At the r2SCAN meta-GGA level, WPd₆Ga in #123 shows a lattice constant a of 3.890 Å, a lattice constant c of 7.837 Å, a density of 12.49 g/cm³, a mean distance to the nearest neighbour of 2.735 Å and a mean distance from Ga to its 12 nearest neighbours of 2.778 Å.

At the r²SCAN+SOC level, V_Hf (q = 0) (site 3 of 3) in Hf₃Zr₄TiN₈ in #8 (48-atom cell) shows a density of states within about 0.4 eV of the Fermi level of 0.293 states/eV per atom.

At the DFT-LDA level, Ge substituting for Ta in beta-Li3TaO4 in C2/c (1 in 4) shows a net spin moment of the cell of 1 μB and a largest spin moment on one atom of 0.431 μB.

At the PBEsol+DMFT level, Nb substituting for Fe (next to 4 Al and 4 Fe) in Fe3Al in Fm-3m (1 in 24) shows a largest lasting moment of a d shell in the paramagnet of 2.224 μB and a largest instantaneous moment of a d shell of 2.547 μB.

According to DFT-LDA, SrBiAs in Cmcm (remark: doubtful) has a density of states within about 0.4 eV of the Fermi level of 0.369 states/eV per atom.

According to HSE06 hybrid DFT, Cuᵢ (q = 0) in strontium nitride hydride in #166 (28-atom cell, from the pure elements) has a formation energy of 2.77 eV.

According to r²SCAN+SOC, Hf substituting for La in La2Cu2O5 in Pbam (1 in 8) has a density of states within about 0.4 eV of the Fermi level of 0.260 states/eV per atom.

According to HSE06 hybrid DFT, Bᵢ (q = 0) in Zr₆BI₁₂ in #148 (38-atom cell, from the pure elements) (remark: doubtful: it includes the strain energy of another functional's geometry) has a formation energy of 1.30 eV.

According to PBEsol+DMFT, Hᵢ (q = 0) in BaMnAs₂O₈ in #12 (36-atom cell) (remark: not the ground state) has a largest lasting moment of a d shell in the paramagnet of 3.865 μB and a largest instantaneous moment of a d shell of 3.952 μB.

At the DFT-LDA level, Co substituting for Pt in PtIn6 in P4/mmm (1 in 4) shows a substitution energy of 1.34 eV.

According to r2SCAN meta-GGA, IrPtSn₄ in #123 has a lattice constant a of 4.532 Å, a lattice constant c of 6.418 Å, a density of 10.86 g/cm³, a mean distance to the nearest neighbour of 2.766 Å and a shortest distance between two atoms of 2.761 Å.

At the DFT (PBEsol) level, the (110) facet of Ti₅NbCo₄ in #123 (6.3 Å film) shows a magnetic moment of 0.00 μB/atom.